DFT results

Compound; Symmetry; System; Theory; Remark; Energy of formation [eV]
Ga5AlN5As; P3, no. 143; neutral V(N) (site 3 of 3), vs. pure elements, 36 atoms/cell; DFT-HSE06; doubtful: it includes the strain energy of another functional's geometry; 3.10
Be2Zn3SSe4; Cm; neutral Be vacancy (next to 2 S and 2 Se), 30-atom cell, from the pure elements; DFT-PBEsol; -; 3.30
YRuGa intermetallic; P-6m2, no. 187; neutral V(Ga), vs. pure elements, 36 atoms/cell; DFT-PBEsol; -; 1.93
Au4In intermetallic; C2/m, no. 12; neutral V(Au), 30-atom supercell, Au-rich conditions; PET-OMat-S (machine-learned potential); -; 0.20
Hf3C2N; P-3m1, no. 164; neutral V(N), vs. pure elements, 54 atoms/cell; optB88-vdW; doubtful: it includes the strain energy of another functional's geometry; 3.93
Zr3Ti3NiSb2 (zirconium titanium nickel antimonide); P31m, no. 157; neutral Ni(Sb), vs. pure elements, 27 atoms/cell; DFT-r2SCAN; -; 2.23
Zr6Ti12O (zirconium titanium oxide); R-3m, no. 166; neutral H(i), vs. pure elements, 38 atoms/cell; PET-OMAD-S (machine-learned potential); -; -0.74
La2Ni4AuSb3 (lanthanum nickel gold antimonide); P-4m2, no. 115; neutral V(Ni) (site 1 of 3), vs. pure elements, 30 atoms/cell; MACE-MPA-0 (machine-learned potential); -; 0.38
SrRh6SiAs3; P-6m2; neutral As interstitial, 33-atom cell, from the pure elements; rev-vdW-DF2; doubtful: it includes the strain energy of another functional's geometry; 5.13
In5Ga2P3Sb4; Cm, no. 8; neutral In(i), vs. pure elements, 42 atoms/cell; mBEEF; doubtful: it includes the strain energy of another functional's geometry; 1.34
MgRuCoGe; F-43m; neutral Ge-on-Mg antisite, 32-atom cell, from the pure elements; PET-OMat-S (machine-learned potential); -; -0.74
Sc12TiAl3 intermetallic; P4/mmm, no. 123; neutral V(Al) (site 1 of 2), vs. pure elements, 32 atoms/cell; DFT-PBEsol; -; 3.54
Pd12Sn3Bi intermetallic; P4/mmm, no. 123; neutral V(Pd) (site 1 of 5), vs. pure elements, 32 atoms/cell; r²SCAN+SOC; doubtful: it includes the strain energy of another functional's geometry; 1.33
SrInBi2; P4/mmm; neutral Sr interstitial, 32-atom cell, from the pure elements; WC; doubtful: it includes the strain energy of another functional's geometry; -0.71
NiO2F; C222_1, no. 20; neutral V(Ni), vs. pure elements, 32 atoms/cell; DFT-PBEsol; doubtful: the cells may be in different spin or electronic states, so their differences needn't come from the stated change; 2.23
HfCo4Zn8 intermetallic; C2/m, no. 12; neutral V(Zn) (14-fold site), vs. pure elements, 26 atoms/cell; DFT-HSE06; doubtful: it includes the strain energy of another functional's geometry; 1.35
Cd4Zn4S7Te; Pm; neutral Cd vacancy (site 4 of 4), 32-atom cell, from the pure elements; PET-OMat-S (machine-learned potential); -; 2.90
In4Ga2PAs5; C2, no. 5; neutral P(In) (next to 3 As and 1 P), vs. pure elements, 36 atoms/cell; DFT (LDA); doubtful: it includes the strain energy of another functional's geometry; 2.09
Hf2TaSe3Te3; P3m1, no. 156; neutral Se(Te) (site 3 of 3), vs. pure elements, 36 atoms/cell; HSE06+D3(BJ); doubtful: it includes the strain energy of another functional's geometry; -0.77
Li2MoOF5; Cm, no. 8; neutral Mo(Li), vs. pure elements, 27 atoms/cell; DFT (LDA); doubtful: it includes the strain energy of another functional's geometry; 5.27
In3Ga2AlSb6 (indium gallium aluminum antimonide); P2, no. 3; neutral V(In) (site 1 of 2), vs. pure elements, 24 atoms/cell; SevenNet-l3i5 (machine-learned potential); -; 1.12
NbV4In intermetallic; F-43m, no. 216; neutral v(In), vs. pure elements, 24 atoms/cell; DFT-HSE06; doubtful: it includes the strain energy of another functional's geometry; 4.84
Ba2LaFe3O9 (barium lanthanum iron oxide); P-3m1, no. 164; neutral La(Ba), vs. pure elements, 45 atoms/cell; DFT-r2SCAN; -; -2.77
HfFe4Pd intermetallic; F-43m, no. 216; neutral Pd(Hf), vs. pure elements, 24 atoms/cell; DFT-PBEsol; -; 1.68
Ag3InTiSe4 (silver indium titanium selenide); P-43m, no. 215; neutral V(Ag), vs. pure elements, 36 atoms/cell; DFT-HSE06; doubtful: it includes the strain energy of another functional's geometry; 1.48
Sr4Au3Bi intermetallic; I4/mmm, no. 139; neutral V(Au) (8-fold site), vs. pure elements, 32 atoms/cell; OFR2; doubtful: it includes the strain energy of another functional's geometry; 1.28
FrNiBr3 (francium nickel bromide); P6_3/mmc, no. 194; neutral Fr(i), vs. pure elements, 30 atoms/cell; DFT-HSE06; doubtful: it includes the strain energy of another functional's geometry; 1.35
MgV4AlC2 (magnesium vanadium aluminum carbide); P-6m2, no. 187; neutral v(Al), vs. pure elements, 32 atoms/cell; DFT-HSE06; doubtful: it includes the strain energy of another functional's geometry; 3.09
TiIrRhGa intermetallic; I-4m2, no. 119; neutral Rh(Ti), vs. pure elements, 32 atoms/cell; r²SCAN+SOC; doubtful: it includes the strain energy of another functional's geometry; 2.40
Pd5SnSi; P4/mmm; neutral Si vacancy, 28-atom cell, from the pure elements; r²SCAN+rVV10; -; 3.96
InGa2PAs2; P3m1, no. 156; neutral V(In) (site 1 of 2), vs. pure elements, 36 atoms/cell; DFT-r2SCAN; -; 2.58
HfTi4N4 (hafnium titanium nitride); I4/m, no. 87; neutral Ti(i), vs. pure elements, 36 atoms/cell; DFT-HSE06; doubtful: it includes the strain energy of another functional's geometry; 7.16